Computed values

A gallium–phosphorus divacancy in zincblende gallium phosphide in #216 (charge +1, spin 1/2, about Cs symmetry, nucleus: P with 3 Ga at 2.31 to 2.34 Å, 3.6 Å from the atom with the most spin, mean of 2 alike) was studied in DD-PBE0 on HSE06 geometries, where its N↑ − N↓ in the atom's Voronoi cell equals 0.063 electrons. gaseous CoCp(NH3) (name: ammine(cyclopentadienyl)cobalt) was studied in binary-encounter-Bethe (BEB) theory on Hartree-Fock orbitals with an ωB97M-V threshold (remark: not checked against measurements; Hartree-Fock's electronic state may differ from DFT's), where its total electron impact ionisation cross-section at 8 eV equals 0.708 Å², its total electron impact ionisation cross-section at 10 eV equals 1.69 Å², its total electron impact ionisation cross-section at 12 eV equals 2.77 Å², its total electron impact ionisation cross-section at 15 eV equals 4.20 Å², its total electron impact ionisation cross-section at 20 eV equals 7.09 Å² and its total electron impact ionisation cross-section at 30 eV equals 11.7 Å². The reaction Zr* + 4 F* + TMEDA(g) → Zr vacancy + ZrF4(TMEDA)(g) (TMEDA = tetramethylethylenediamine) at a top Zr atom (originally bonded to 6 F) on ZrF4 (β polymorph), (100) surface (surface unit cell of 1.54 nm²) was studied in rev-vdW-DF2//r²SCAN+rVV10 (remark: not checked against measurements), where its total reaction energy per atom removed equals 0.80 eV. Within transition-state theory on rev-vdW-DF2//r²SCAN+rVV10, the reaction O-H* + Ru(chd)(CO)3 → O-Ru(CO)3(chd·H)* (Ru(chd)(CO)3 = tricarbonyl(1,3-cyclohexadiene)ruthenium) at a full inhibitor layer of bis(dimethylamino)dimethylsilane (bound by SiMe2(NMe2)2 + H* → SiC4H12N* + C2H7N; 2.1 per nm²), less one molecule per cell, on amorphous SiO2 with 4.1 OH/nm² (A = 1.45 nm², P = 10 Pa) (remark: not checked against measurements; an unconfirmed saddle; one patch of a glass that a learned potential made; the product can fall back, so it assumes a further step that takes 1 s; the reference layer relaxed to a lower form; the slab has a lower form; with estimated vibrations) is found to have a log10 of the net rate per site in s⁻¹ at 150 °C, for this reaction in the absence of competing ones of -17.1, a log10 of the net rate per site in s⁻¹ at 250 °C, for this reaction in the absence of competing ones of -16.8 and a log10 of the net rate per site in s⁻¹ at 350 °C, for this reaction in the absence of competing ones of -16.6. A vacancy of P in zinc-blende InP in F-43m (charge +2, spin 1/2, about C3v symmetry, nucleus: In with 4 P at 2.55 to 2.59 Å, 3.99 Å from the atom with the most spin, mean of 3 alike) was studied in DD-PBE0 on HSE06 geometries (remark: this charge is never the stable one), where its N↑ − N↓ in the atom's Voronoi cell equals 0.004 electrons. Within transition-state theory on rev-vdW-DF2//r²SCAN+rVV10, trichloro(cyclopentadienyl)hafnium adsorbed on a full inhibitor layer of bis(dimethylamino)dimethylsilane (bound by SiMe2(NMe2)2 → SiC4H12N* + C2H6N*; 1.3 per nm²), less one molecule per cell, on bare W(110) (1.48 nm² cell, gas at 10 Pa) (remark: not checked against measurements; the inhibitors move aside, over an unknown barrier; with estimated vibrations) is found to have a log10 of the equilibrium fractional coverage of the molecular (non-dissociated) precursor state at 250 °C, ignoring its reactions of 0.0. the reaction CNH* → NH* + C* on Al-terminated θ-CuAl2(001) was studied in RPBE//rev-vdW-DF2 (remark: not checked against measurements), where its energy of reaction with all species adsorbed separately equals -1.38 eV. The band of the N-H stretch of hydrogen-bonded NH2 bonded to Al (one mode per cell) at the reacting site after the step N-H* + HfCl4 → N-HfCl3* + HCl on NH2/H-terminated AlN(10-10) (one NH2 on each surface Al, one H on each surface N) (0.9 nm² supercell) was studied in r²SCAN+rVV10 (remark: noisy force constants; the product may have lower forms), where its Cartesian force constant of the bonded pair projected onto the bond axis equals 37.5 eV/Å².